{"formula": "Pb2MnReO6", "sg": "R3m", "xc": "r2SCAN+rVV10", "computed energy band gap [eV]": 0.00}
{"formula": "RbNaMn2P2", "sg": "#129", "xc": "r2SCAN+rVV10", "maximum on-site magnetic moment [μ_B]": 3.81, "μ0M [T]": 0.00, "energy of the lowest non-ferromagnetic order relative to the ferromagnetic state [meV per magnetic atom]": -507}
{"formula": "Rb3NiO2(O2)2", "sg": "#2", "xc": "r2SCAN+U", "ΔEf [eV per atom]": -1.08}
{"formula": "PuZr2Si2Te2", "sg": "#139", "xc": "DFT-PBE", "maximum on-site magnetic moment [μ_B]": 5.51, "μ0M [T]": 0.47, "absolute spin polarisation at the Fermi level [%]": 58, "energy of the lowest non-ferromagnetic order relative to the ferromagnetic state [meV per magnetic atom]": 2}
{"formula": "beta-mercury sulfide", "sg": "#216", "case": "(100)-oriented surface", "observed": "HgS (phase not stated): ionisation energy = 5.9 eV (photoelectric threshold)", "xc": "DFT-PBE", "IP [eV]": 5.58}
{"formula": "MgV2Rh5Pd4", "sg": "Pmm2", "xc": "DFT-r2SCAN", "total magnetic moment per atom [Bohr magnetons per atom]": 0.00}
{"formula": "GdYN2", "sg": "R-3m", "xc": "DFT-PBE", "maximum on-site magnetic moment [μ_B]": 6.85, "μ0M [T]": 1.35, "absolute spin polarisation at the Fermi level [%]": 99, "energy of the lowest non-ferromagnetic order relative to the ferromagnetic state [meV per magnetic atom]": 1}
{"formula": "Rb2CoFeO4", "sg": "#7", "xc": "r2SCAN+U", "volumetric mass density [g/cm^3]": 4.31, "ΔE vs. competing phases [meV per atom]": 5}
{"formula": "Ba3NiSb6", "sg": "#12", "xc": "DFT-r2SCAN", "V/N [Å³ per atom]": 34.1}
{"formula": "K2CaBeF6", "sg": "#225", "xc": "r2SCAN0", "ΔEf [eV per atom]": -3.51}
{"formula": "Al2ReO3(CN)3", "sg": "#146", "xc": "DFT-PBEsol", "volumetric mass density [g/cm^3]": 4.26, "total DOS at the Fermi energy [per eV per atom]": 0.34}
{"formula": "zirconium dibromide (ZrBr2)", "sg": "#160", "observed": "ZrBr2 (phase not stated): density = 5 g/cm³", "xc": "r2SCAN+rVV10", "volumetric mass density [g/cm^3]": 5.59, "ΔE vs. competing phases [meV per atom]": -64, "E_coh [eV per atom]": 4.50}
{"formula": "Cs2GeBr6", "sg": "Fm-3m", "xc": "DFT-HSE06", "ΔEf [eV per atom]": -1.23}
{"formula": "Gd4CBi2", "sg": "#139", "xc": "DFT-r2SCAN", "V/N [Å³ per atom]": 27.5}
{"formula": "Cs2TiVBr6", "sg": "P-3m1", "xc": "r2SCAN+U+rVV10", "maximum on-site magnetic moment [μ_B]": 2.56, "μ0M [T]": 0.00, "energy of the lowest non-ferromagnetic order relative to the ferromagnetic state [meV per magnetic atom]": -1}
{"formula": "LiCrBO3", "sg": "#2", "xc": "r2SCAN+U", "volumetric mass density [g/cm^3]": 3.33, "ΔE vs. competing phases [meV per atom]": 111}
{"formula": "K3In7Cl10", "sg": "#1", "xc": "DFT-PBEsol", "volumetric mass density [g/cm^3]": 3.24}
{"formula": "CrVO3", "sg": "Ibca", "xc": "r2SCAN+U", "ΔEf [eV per atom]": -2.42}
{"formula": "lanthanum disilicate (La2Si2O7)", "sg": "#12", "observed": "La2Si2O7 (monoclinic, P21/c): density = 4.85 g/cm³", "xc": "DFT-r2SCAN", "volumetric mass density [g/cm^3]": 4.58, "ΔE vs. competing phases [meV per atom]": 62, "E_coh [eV per atom]": 6.80}
{"formula": "BaCaMg4Sb4", "sg": "P-3m1", "xc": "DFT-r2SCAN", "total magnetic moment per atom [Bohr magnetons per atom]": 0.00}
{"formula": "Ba3BiBr3", "sg": "#221", "xc": "r2SCAN+rVV10", "volumetric mass density [g/cm^3]": 4.58, "ΔE vs. competing phases [meV per atom]": 89, "E_coh [eV per atom]": 3.96}
{"formula": "double perovskite Sr2CoTeO6", "xc": "DFT-r2SCAN", "ΔEf [eV per atom]": -2.13}
{"formula": "Mg2Co3O6", "sg": "#12", "xc": "DFT-r2SCAN", "ΔEf [eV per atom]": -1.78}
{"formula": "Li3Y3FeGe2", "sg": "#189", "xc": "DFT-PBE", "maximum on-site magnetic moment [μ_B]": 2.63, "μ0M [T]": 0.00, "absolute spin polarisation at the Fermi level [%]": 0.0, "energy of the lowest non-ferromagnetic order relative to the ferromagnetic state [meV per magnetic atom]": -13}